In$_{2}$AlSb$_{3}$ (P3m1), (11$\bar{2}$0) facet, 4.5 Å film
functional: HSE06@PBE
theoretical minimum direct band gap: 1.870 eV